crystal	space group	theory	result
rhombohedral Pb<sub>2</sub>CdSn<sub>2</sub>S<sub>5</sub> (lead cadmium tin sulfide)	No. 166	DFT (PBEsol)	elastic constant C44 33.30 GPa; Poisson's ratio (Hill average) 0.320; longitudinal speed of sound in a polycrystal 3.918 km/s; transverse speed of sound in a polycrystal 2.015 km/s; elastic Debye temperature 234.0 K
tetragonal Y-Zr-Bi compound YZrBi	No. 139	SevenNet-0 (machine-learned potential)	elastic constant C44 13.54 GPa; Poisson's ratio (Hill average) 0.386; longitudinal speed of sound in a polycrystal 3.144 km/s; transverse speed of sound in a polycrystal 1.355 km/s; elastic Debye temperature 151.9 K
cubic Fe-Rh compound Fe<sub>5</sub>Rh<sub>3</sub>	No. 229	DFT (LDA)	elastic constant C44 130.5 GPa; largest spin moment on one atom 2.911 μB; magnetocrystalline anisotropy (positive for an easy axis) 0.000 meV/atom; magnetocrystalline anisotropy per volume (positive for an easy axis) 0.000 MJ/m³; orbital moment of the most magnetic element 0.073 μB; Poisson's ratio (Hill average) 0.317
tetragonal W-Mo compound W<sub>4</sub>Mo<sub>5</sub>	No. 139	PET-OMAD-S (machine-learned potential)	elastic constant C44 97.17 GPa; Poisson's ratio (Hill average) 0.330
rhombohedral Sc<sub>3</sub>In<sub>2</sub>Al<sub>3</sub>N<sub>8</sub> (scandium indium aluminum nitride)	No. 160	SevenNet-0 (machine-learned potential)	elastic constant C44 101.5 GPa; Poisson's ratio (Hill average) 0.324
Mo3MnGa2C2	P3m1	PET-OMat-S (machine-learned potential)	elastic constant C44 114.7 GPa; Poisson's ratio (Hill average) 0.269; longitudinal speed of sound in a polycrystal 5.867 km/s; transverse speed of sound in a polycrystal 3.299 km/s; elastic Debye temperature 466.4 K
Ag6Cu	R-3m	PET-MAD-S 1.6 (machine-learned potential)	elastic constant C44 28.69 GPa; Poisson's ratio (Hill average) 0.339; longitudinal speed of sound in a polycrystal 3.683 km/s; transverse speed of sound in a polycrystal 1.817 km/s; elastic Debye temperature 238.0 K
rhombohedral Ta-Ru compound Ta<sub>6</sub>Ru<sub>7</sub>	No. 166	PET-MAD-S 1.6 (machine-learned potential)	elastic constant C44 57.16 GPa; Poisson's ratio (Hill average) 0.353; longitudinal speed of sound in a polycrystal 5.041 km/s; transverse speed of sound in a polycrystal 2.402 km/s; elastic Debye temperature 320.1 K
tetragonal Pt-Cu compound Pt<sub>4</sub>Cu<sub>3</sub>	No. 139	MEAM (force field)	elastic constant C44 77.97 GPa; Poisson's ratio (Hill average) 0.365; longitudinal speed of sound in a polycrystal 4.030 km/s; transverse speed of sound in a polycrystal 1.856 km/s; elastic Debye temperature 259.9 K
tetragonal Ti-Fe-Ga compound Ti<sub>3</sub>Fe<sub>4</sub>Ga	No. 123	MACE-MPA-0 (machine-learned potential)	elastic constant C44 99.27 GPa; Poisson's ratio (Hill average) 0.250; longitudinal speed of sound in a polycrystal 6.534 km/s; transverse speed of sound in a polycrystal 3.771 km/s; elastic Debye temperature 534.1 K
LaRhNiSi2	I-4m2	MACE-MPA-0 (machine-learned potential)	elastic constant C44 69.11 GPa; Poisson's ratio (Hill average) 0.291; longitudinal speed of sound in a polycrystal 5.099 km/s; transverse speed of sound in a polycrystal 2.768 km/s; elastic Debye temperature 356.5 K
tetragonal Cs<sub>3</sub>KS<sub>2</sub> (cesium potassium sulfide)	No. 115	DFT (PBEsol)	elastic constant C44 4.15 GPa; Poisson's ratio (Hill average) 0.338; longitudinal speed of sound in a polycrystal 2.681 km/s; transverse speed of sound in a polycrystal 1.325 km/s; elastic Debye temperature 128.6 K
tetragonal BaLi<sub>2</sub>SiTe<sub>4</sub>	No. 121	PET-MAD-S 1.6 (machine-learned potential)	elastic constant C44 14.94 GPa; Poisson's ratio (Hill average) 0.272; longitudinal speed of sound in a polycrystal 3.266 km/s; transverse speed of sound in a polycrystal 1.828 km/s; elastic Debye temperature 191.7 K
tetragonal Ag-Cu-Al compound AgCu<sub>2</sub>Al<sub>2</sub>	No. 127	PET-MAD-S 1.6 (machine-learned potential)	elastic constant C44 61.79 GPa; Poisson's ratio (Hill average) 0.338; longitudinal speed of sound in a polycrystal 4.827 km/s; transverse speed of sound in a polycrystal 2.387 km/s; elastic Debye temperature 329.6 K
rhombohedral Ru-Co compound RuCo<sub>6</sub>	No. 148	SevenNet-l3i5 (machine-learned potential)	elastic constant C44 70.15 GPa; Poisson's ratio (Hill average) 0.320; longitudinal speed of sound in a polycrystal 5.765 km/s; transverse speed of sound in a polycrystal 2.964 km/s; elastic Debye temperature 441.9 K
trigonal ScAgTe<sub>2</sub> (scandium silver telluride)	No. 164	DFT (r2SCAN)	elastic constant C44 16.89 GPa; Poisson's ratio (Hill average) 0.338; longitudinal speed of sound in a polycrystal 3.613 km/s; transverse speed of sound in a polycrystal 1.788 km/s; elastic Debye temperature 200.4 K
trigonal Co-Ag compound CoAg	No. 164	EAM (force field)	elastic constant C44 38.56 GPa; Poisson's ratio (Hill average) 0.346
rhombohedral Bi<sub>2</sub>LiK<sub>2</sub>Rb<sub>2</sub>Cs	No. 166	DFT (r2SCAN)	elastic constant C44 1.93 GPa; energy of mixing from Rb3K2LiBi2 and Cs3K2LiBi2 in the R-3m structure -3.232 meV/atom; Poisson's ratio (Hill average) 0.308
tetragonal Hf-Pd-Cu compound HfPdCu	No. 123	MACE-MPA-0 (machine-learned potential)	elastic constant C44 65.21 GPa; Poisson's ratio (Hill average) 0.315
tetragonal Sr-Ca-Zn compound Sr<sub>3</sub>CaZn<sub>2</sub>	No. 123	PET-OMat-S (machine-learned potential)	elastic constant C44 13.80 GPa; Poisson's ratio (Hill average) 0.218; longitudinal speed of sound in a polycrystal 3.255 km/s; transverse speed of sound in a polycrystal 1.954 km/s; elastic Debye temperature 194.9 K
tetragonal Sc-Ti-Fe compound ScTi<sub>2</sub>Fe<sub>3</sub>	No. 123	MACE-MPA-0 (machine-learned potential)	elastic constant C44 67.26 GPa; Poisson's ratio (Hill average) 0.275; longitudinal speed of sound in a polycrystal 6.409 km/s; transverse speed of sound in a polycrystal 3.572 km/s; elastic Debye temperature 494.8 K
rhombohedral Ag-Cu compound Ag<sub>5</sub>Cu<sub>2</sub>	No. 166	EAM (force field)	elastic constant C44 29.58 GPa; Poisson's ratio (Hill average) 0.366; longitudinal speed of sound in a polycrystal 3.929 km/s; transverse speed of sound in a polycrystal 1.808 km/s; elastic Debye temperature 241.3 K
trigonal NbTa<sub>2</sub>SiC<sub>4</sub>	No. 156	PET-MAD-S 1.6 (machine-learned potential)	elastic constant C44 79.37 GPa; Poisson's ratio (Hill average) 0.305; longitudinal speed of sound in a polycrystal 6.345 km/s; transverse speed of sound in a polycrystal 3.361 km/s; elastic Debye temperature 473.4 K
Mg3Y3PtPd2	P-62m	PET-OMat-S (machine-learned potential)	elastic constant C44 32.28 GPa; Poisson's ratio (Hill average) 0.358; longitudinal speed of sound in a polycrystal 4.042 km/s; transverse speed of sound in a polycrystal 1.901 km/s; elastic Debye temperature 228.1 K